Calculated properties

1. Pd4Si3SnY2 (Amm2): DFT-r2SCAN mass density 7.353 g cm⁻³, ⟨d_NN⟩ 2.567 Å, lattice constant a 6.111 Å, cell parameter along the b axis 5.955 Å, lattice parameter c 10.01 Å, mean distance d_avg of the 6 nearest atoms from the Pd site 2.617 Å
2. CuCoP (F-43m): DFT-r2SCAN mass density 6.999 g cm⁻³, ⟨d_NN⟩ 2.278 Å, lattice constant a 5.261 Å, mean distance d_avg of the 4 nearest atoms from the Cu site 2.278 Å
3. In3P2Sb (Cm): DFT-r2SCAN mass density 5.088 g cm⁻³, ⟨d_NN⟩ 2.602 Å, lattice constant a 22.49 Å, cell parameter along the b axis 4.327 Å, lattice parameter c 7.513 Å, ∠(a, c) of the conventional cell 109.4 °
4. A15 AuTa3, +1% uniaxial strain along [001]: DFT-r2SCAN mass density 17.27 g cm⁻³, ⟨d_NN⟩ 2.681 Å, shortest Au–neighbor distance in the first coordination shell 2.908 Å, maximum distance from Au to its first-shell neighbors 2.933 Å, mean transverse normal strain -0.218 %
5. CsO3RbSn2 (C2): DFT-r2SCAN mass density 4.810 g cm⁻³, ⟨d_NN⟩ 2.352 Å, lattice constant a 12.51 Å, cell parameter along the b axis 8.863 Å, lattice parameter c 8.853 Å, ∠(a, c) of the conventional cell 134.9 °
6. InNbRu2 (I4/mmm): DFT-r2SCAN mass density 10.68 g cm⁻³, ⟨d_NN⟩ 2.745 Å, average distance from In to its 8 nearest neighbors 2.745 Å
7. Ag3MgPd2 (P6/mmm): DFT-r2SCAN mass density 8.349 g cm⁻³, ⟨d_NN⟩ 2.750 Å, lattice constant a 5.278 Å, lattice parameter c 4.622 Å, mean distance d_avg of the 8 nearest atoms from the Ag site 2.704 Å
8. EuCa3Zn2 (P4mm): DFT-PBEsol mass density 3.840 g cm⁻³, ⟨d_NN⟩ 3.127 Å, lattice constant a 3.660 Å, lattice parameter c 13.01 Å, mean distance d_avg of the 13 nearest atoms from the Eu site 3.575 Å
9. GaN2Sc (R-3m): DFT-PBEsol mass density 5.742 g cm⁻³, ⟨d_NN⟩ 2.165 Å, lattice constant a 3.094 Å, lattice parameter c 29.87 Å, mean distance d_avg of the 6 nearest atoms from the Ga site 2.149 Å
10. Hg4STe3 (Cm): DFT-r2SCAN mass density 7.668 g cm⁻³, cell parameter along the b axis 4.542 Å, lattice parameter c 7.838 Å, ∠(a, c) of the conventional cell 100.4 °, mean distance d_avg of the 4 nearest atoms from the Hg site 2.782 Å
11. fluorite-type yttrium(II) hydride: DFT-r2SCAN mass density 4.291 g cm⁻³, ⟨d_NN⟩ 2.252 Å, lattice constant a 5.201 Å, average distance from Y to its 8 nearest neighbors 2.252 Å; vs expt.: density = 4.237 g/cm³, a = 5.205 Å (CaF2 type)
12. AsNb2P (Pc): DFT-r2SCAN mass density 7.233 g cm⁻³, ⟨d_NN⟩ 2.565 Å, lattice constant a 4.808 Å, cell parameter along the b axis 4.807 Å, lattice parameter c 6.274 Å, ∠(a, c) of the conventional cell 112.5 °
13. Ba3CdSrZn (Amm2): DFT-r2SCAN mass density 4.275 g cm⁻³, ⟨d_NN⟩ 3.506 Å, lattice constant a 5.911 Å, cell parameter along the b axis 5.891 Å, lattice parameter c 15.11 Å, average distance from Ba to its 9 nearest neighbors 3.867 Å
14. KLuTe2 (R-3m): DFT-r2SCAN mass density 5.654 g cm⁻³, ⟨d_NN⟩ 3.165 Å, lattice constant a 4.416 Å, lattice parameter c 24.48 Å, mean distance d_avg of the 6 nearest atoms from the K site 3.503 Å
15. CuIrRh3 (Cm): DFT-r2SCAN mass density 13.95 g cm⁻³, ⟨d_NN⟩ 2.647 Å, lattice constant a 8.433 Å, cell parameter along the b axis 3.774 Å, lattice parameter c 5.959 Å, ∠(a, c) of the conventional cell 134.9 °
16. N3Sb2Ta (P4/mmm): DFT-PBEsol mass density 9.037 g cm⁻³, ⟨d_NN⟩ 2.154 Å, lattice constant a 4.308 Å, lattice parameter c 4.620 Å, mean distance d_avg of the 4 nearest atoms from the Sb site 2.232 Å